Computed values

| compound | case | functional | remark | O 1s BE shift from the substrate line (initial-state part only) [eV] |
|---|---|---|---|---|
| hydroxylated α-cristobalite SiO2(101) (single silanols, 4.9 OH/nm²) | O atom (in C6H18N3O3Sn; bonded to 2 O) of the adsorbed product of the step O-Sn(NMe2)3* + O3 → O-Sn(NMe2)2(NMeCH2-OOOH)* (earlier: Sn(NMe2)4 binds at O-H and loses NMe2 as HNMe2), coverage 0.61 per nm² | r²SCAN ΔSCF on r²SCAN+rVV10 geometries | its lab check passed, but had no case like this; the product may have lower forms | 3.42 |
| hydroxylated monoclinic HfO2(-111), with 2.3 terminal OH and 2.3 bridging OH per nm² | surface O atom (bonded to O and 3 Hf; 1.3 Å below the adsorbate-free surface's top heavy atom) beside reacted XeF2 (split into Xe (on Hf) and 2 × F (on Hf)), coverage 0.76 per nm² | r²SCAN ΔSCF on r²SCAN+rVV10 geometries | its lab check passed, but had no case like this; other products may be lower | 2.45 |